Computed values

Formula & Symmetry & System & Theory & Remark & Result \\
\hline
As_Si substitution at the metastable configuration of the coincidence-site-lattice interface between C54 TiSi$_{2}$(001) and N-terminated wurtzite AlN(000-1) & - & one solute atom per 0.79 nm², matched at 4:9 surface cells, rotated by 0.1°, AlN strained by 2.5% and 1.9%, with a the shortest axis and c the longest & DFT (PBEsol) & the same calculation in r2SCAN missed its lab check; an idealized interface, with no sites tried inside the AlN; the clean interface may be only metastable; a lower, rearranged form isn't counted; may depend strongly on the coverage; the conductor would break within itself first; the fracture surfaces are metastable & ΔW$_{sep}$ per solute atom (Rice-Wang), solute on the TiSi$_{2}$ fracture surface, negative for embrittlement -0.53 eV \\
monoclinic hafnium oxide & P2$_{1}$/c & tungsten–vacancy defect pair (WHf–VHf), net spin 0 μB at charge -2 and 1 μB at charge -3 & DFT (r2SCAN) & such barriers missed their lab check, and real ones can be far lower & classical activation energy for electron capture at charge -2, from the CC diagram 0.06 eV; Marcus activation energy for electron capture by the defect in charge state -2 0.04 eV \\
amorphous In-Zn oxide (In:Zn = 1:5) & - & In atom (bonded to 6 O; 3.59 Å from the defect) at an O vacancy (charge 0; the missing O was bonded to 4 Zn; nearest metals Zn at 1.7 Å, Zn at 1.7 Å, Zn at 1.8 Å, Zn at 2.4 Å and Zn at 3.2 Å) & LAK on r2SCAN geometries & such values missed their lab check, which had only other elements; a learned potential made the glass; the sign means little, as η is near 1 & ¹¹⁵In C_Q 192 MHz \\
MgZnO$_{2}$ (Pmc2₁) with 6.25% Ga substitution for Zn (1.3×10²¹ cm⁻³) & - & ordered alloy, periodic array of neutral dopants, at the undoped r2SCAN lattice, no spin-orbit coupling & DFT (r2SCAN) & not checked against measurements & theoretical E$_{g}$ (undoped host) 2.658 eV \\
amorphous InGaZnO_x (In/Ga/Zn molar ratio 2/3/1) & - & O atom (bonded to 2 Ga and 1 Zn; 3.15 Å from the defect) at an O vacancy holding two H (charge 0; as two H on metals; the missing O was bonded to 2 In and 1 Ga; nearest metals Ga at 1.8 Å, In at 2.1 Å, In at 2.5 Å, Ga at 3.0 Å and Zn at 3.0 Å) & LAK on r2SCAN geometries & such values missed their lab check; a learned potential made the glass & electric quadrupole coupling constant C_Q of the O-17 nucleus 5.44 MHz \\
amorphous InGaZnO_x (In/Ga/Zn molar ratio 3/2/1) & - & Ga atom (bonded to 4 O at 1.78 to 1.87 Å), defect-free, quenched sample 8 & LAK on r2SCAN geometries & such values missed their lab check; a learned potential made the glass & ⁷¹Ga NMR quadrupolar coupling parameter C_Q -15.2 MHz \\
the reaction CH3OH* → CH2OH* + H* on Mo(110) precovered with 12.5 CO per nm² & - & 1.12 nm² cell & harmonic transition-state theory on optB88-vdW//rev-vdW-DF2 & the same calculation in rev-vdW-DF2 missed its lab check on clean surfaces' barriers & log10 of the rate constant of the forward reaction in s⁻¹ at 200 °C 0.2; log10 of the rate constant of the forward reaction in s⁻¹ at 300 °C 2.2; log10 of the rate constant of the forward reaction in s⁻¹ at 400 °C 3.7; log10 of the site-normalized backward rate constant in s⁻¹ at unit coverages, 300 °C 7.9; common logarithm of the reaction probability per surface collision from the gas phase at 300 °C, layer blocking not included -12.1 \\
reaction Ir(EtCp)(cod)* → Ir(cyclo[C(CHCH3)CHCHCHCH])(cod)* + H* on Ir(211) & - & cod: 1,5-cyclooctadiene & optB88-vdW//rev-vdW-DF2 & this method puts whole depositions too far uphill; an adsorbate's ring lies on the surface, and has nearly left its metal & reaction energy E$_{rxn}$, non-interacting separate adsorbates -1.12 eV \\
Al(C$_{2}$H$_{5}$)$_{3}$* on Cl-precovered Al-terminated γ-TiAl(110) (8.8 Cl per nm²) & - & 1.37 nm² cell & rev-vdW-DF2 & this method missed its lab check on clean surfaces; the surface itself rearranges; the layer rearranges into a lower form than its reference; an adsorbed state may be short-lived; the search may have missed a lower arrangement of the layer; may include a further rebuilding of the surface; the layer is metastable & chemisorption or physisorption energy (negative if bound) -0.66 eV \\
amorphous In-Ga-Zn oxide (In:Ga:Zn = 3:1:2) & - & O atom (bonded to 2 In and 2 Zn; 2.97 Å from the defect) at an O vacancy holding one H (charge -1; as H on metal; the missing O was bonded to 3 In and 1 Ga; nearest metals In at 2.0 Å, Ga at 2.1 Å, In at 2.2 Å, In at 2.2 Å and Zn at 3.3 Å) & DFT (r2SCAN) & not checked against measurements; a learned potential made the glass; it may ionize in a larger cell; metals trap two of the electrons, and in HSE06 such forms are almost never as stable as charge +1; without the cell's charged background, about 0.2 eV higher per unit of positive charge; with the core hole its sign may differ & O 1s BE shift (initial state only) vs. mean O BE of the defect-free film -0.07 eV; initial-state ΔBE(O 1s) vs. the same atom without the defect -0.02 eV \\
reaction TaHCp2(NH)* → TaHCp2* + NH* on N-terminated ε-TaN(10-11) & - & - & harmonic transition-state theory on rev-vdW-DF2 & this method missed its lab check on barriers; an adsorbate's ring lies on the surface, and has nearly left its metal & log10 of the site-normalized backward rate constant in s⁻¹ at unit coverages, 300 °C 2.5 \\
Si(110)–SiO$_{2}$ interface & - & Si atom (bonded to 1 O at 1.65 Å and 3 Si at 2.33 to 2.38 Å; bonded to the added O; 0.8 Å into the Si from the interface) at interstitial O (charge 0; 0.7 Å into the Si from the interface) in a stack & r2SCAN ΔSCF on HSE06 geometries & atoms' shifts narrowly missed their lab check; one small model of the interface; the frozen core made Si's shifts 12% too large in test molecules & silicon 2p core-electron binding energy relative to its average inside the Si with the defect absent 0.57 eV \\
SiO$_{2}$ model cluster Si(OH)$_{3}$-OSiH$_{3}$ at the second transition state of its silicon–oxygen bond scission by H$_{3}$PO$_{4}$ in aqueous medium & - & 6 further explicit waters, etchant at 1 mol/L, associative path; at this point: H transfer & B3LYP-D4/C-PCM & - & d(Si–O) for the bond to the leaving group 1.841 Å; imaginary-mode frequency ν$_{i}$ (magnitude) 329 cm⁻¹ \\
OH-terminated α-cristobalite SiO$_{2}$(101) with 4.9 single Si-OH groups per nm² & - & band of the wag of CH2 bonded to C and N (2 modes per cell) at the reacting site after the step O-H* + SiMe3(NC4H8) → O-SiMe2(NC4H8)* + CH4, 1.6 nm² cell & r2SCAN+rVV10 & such values missed their lab check in r2SCAN+rVV10; the product may have lower forms & intensity-weighted centroid of the harmonic frequencies 1365 cm⁻¹ \\
O-doped 4H-SiC (P6₃mc, 3.0×10²¹ cm⁻³, 6.25% of Si sites substituted) & - & periodic array of neutral dopants, site beside 4 C (quasi-cubic), at the undoped r2SCAN lattice, site symmetry m, no spin-orbit coupling & DFT (r2SCAN) & not checked against measurements; the structure may be peculiar to so small a cell; another form is close in energy, and other methods may prefer it; the valence band edge is ill-defined & theoretical Ē(O p, gap) − E$_{V}$ 0.19 eV; theoretical O-p impurity band bottom relative to E$_{V}$ -0.06 eV; theoretical O p gap-level top, E − E$_{V}$ 0.52 eV; O p gap-state occupancy 100 %; share on O of the O p level in the gap 34 % \\
CO2 adsorbed on Rh(100) & - & - & r2SCAN+rVV10//rev-vdW-DF2 & the same calculation in rev-vdW-DF2 missed its lab check on binding energies & ΔG of adsorption at 200 °C and a pressure of 10 Pa, harmonic adsorbate model 0.41 eV; ΔG of adsorption at 300 °C and a pressure of 10 Pa, harmonic adsorbate model 0.66 eV; ΔG of adsorption at 400 °C and a pressure of 10 Pa, harmonic adsorbate model 0.90 eV \\
β-Si$_{3}$N$_{4}$ (0001) surface without adsorbates & - & surface Si atom (bonded to 3 N, and to O of the adsorbate; 0.2 Å below the adsorbate-free surface's top heavy atom; one of 2 alike) beside intact adsorbed dicobalt hexacarbonyl tert-butylacetylene, coverage 0.67 per nm² & r2SCAN+rVV10 & the surface is metastable, as it has a lower form; partly dissociated, with a bond stretched by over 18%; at best metastable, as a reacted form is lower; a bond of the surface opens & min. Si-N bond distance 1.63 Å; largest bond length d(Si–N) 1.77 Å; Si–O bond length to the adsorbate 1.71 Å \\
hydroxylated β-Ga2O3(010), with 5.8 terminal OH and 5.8 bridging OH per nm² & - & surface Ga atom (bonded to 5 O, and to O of the adsorbate; 1.7 Å below the adsorbate-free surface's top heavy atom) beside the adsorbed product of the step O-H* + AlMe2(OiPr) → O-AlMe(OiPr)* + CH4, coverage 0.73 per nm² & r2SCAN ΔSCF on r2SCAN+rVV10 geometries & its lab check passed, but had no case like this; the product may have lower forms & Ga 2p3/2 CLS relative to the substrate component 0.04 eV; Ga 2p3/2 CLS in the initial-state approximation, relative to the substrate peak -0.13 eV; final-state (screening) contribution to the Ga 2p3/2 binding energy shift from the substrate line 0.17 eV \\
Al–N bond cleavage in AlCl2(H2O)-NH2 (a cluster model of AlN) by H3PO4 in aqueous solution & - & 3 further explicit waters, etchant at 1 mol/L, a path on which the metal first binds the new group & ωB97M-V/C-PCM//B3LYP-D4 & this method missed its lab check; the change with temperature is unreliable; the metal has fewer neighbors than in many solids, so may react far more easily than its film; the metal may hold too few waters; ωB97M-V's barriers on metals are below measured ones & log10 of the reaction rate per bond in 1/s from the Eyring equation at 80 °C with 1 M etchant 3.1; log10 of the reaction rate per bond in 1/s from the Eyring equation at 160 °C with 1 M etchant 5.0 \\
transition state of the gas-phase oxidative addition Cu(hfac) + SiH2Cl2 → Cu(SiH2Cl)(hfac)Cl & - & triplet path; hfac: hexafluoroacetylacetonate & ωB97X-D3(BJ) & - & absolute frequency of the imaginary mode 45 cm⁻¹; r_Cu–Cl (extra reactant–reactant bond) 2.89 Å; Mayer bond index of the additional Cu–Cl bond joining the two reactants 0.14; overall charge on the first reactant's atoms by Hirshfeld (stockholder) partitioning 0.28 e; fragment spin population of reactant 1 0.97 \\
wurtzite beryllium oxide & P6$_{3}$mc & lithium–vacancy defect pair (LiBe–VO), in its lowest form at each charge & hybrid DFT (HSE06) & not checked against measurements & lowest eigenvalue of the elastic dipole tensor in charge state -1, with the Fermi level at the VBM (positive for lattice expansion) -1.8 eV; intermediate principal value of the force dipole tensor (elastic dipole, positive for dilation of the crystal) in the -1 charge state, E$_{F}$ at the valence band top 5.3 eV; largest eigenvalue of the defect force-dipole tensor at charge -1, with the Fermi level at the valence band edge (positive when the defect expands the lattice) 6.7 eV \\
Sr/W co-doped tetragonal Hf$_{0.5}$Zr$_{0.5}$O$_{2}$ (P42/nmc) with 3.12% Sr and 3.12% W on the cation sites & - & stress-free, one quasi-random Hf15Zr15SrWO64 cell & r2SCAN+rVV10 & this method missed its lab check; linear only in small fields & mean strain-clamped static permittivity, electronic plus ionic 50.7; smallest principal value of ε$_{r}$^S (static) 20.3; middle principal static relative permittivity at fixed strain 54.7; highest principal component of the static clamped-strain permittivity 77.3 \\
Zn$_{2}$SnO$_{4}$ (P$_{4122}$) with 6.25% of the Zn sites occupied by Si (1.5×10²¹ cm⁻³) & - & periodic array of neutral dopants, site beside 4 O, at the undoped r2SCAN lattice, site symmetry 2, no spin-orbit coupling & DFT (r2SCAN) & not checked against measurements; another form is close in energy, and other methods may prefer it & energy shift of the top of the valence band on doping, with the cores of the host atoms lined up -0.077 eV; Bloch character retained by the valence band edge 86 %; fraction of the valence band edge state on silicon 0.0 %; shift of the conduction band minimum on doping, referenced to the host atomic cores -0.215 eV; CBM spectral weight 96 %; percentage contribution of silicon to the conduction band minimum (CBM) 1.5 % \\
amorphous Ga-Zn oxide (Ga:Zn = 2:1) & - & Zn atom (bonded to 4 O; 3.58 Å from the defect) at an O vacancy holding one H (charge +1; as H on metal; the missing O was bonded to 3 Ga; nearest metals Ga at 1.8 Å, Ga at 1.9 Å, Ga at 2.9 Å, Ga at 3.5 Å and Zn at 3.5 Å) & DFT (r2SCAN) & not checked against measurements; a learned potential made the glass; without the cell's charged background, about 0.2 eV higher per unit of positive charge; with the core hole its sign may differ & Zn 1s BE shift (initial state only) vs. mean Zn BE of the defect-free film 0.35 eV; initial-state ΔBE(Zn 1s) vs. the same atom without the defect -0.03 eV \\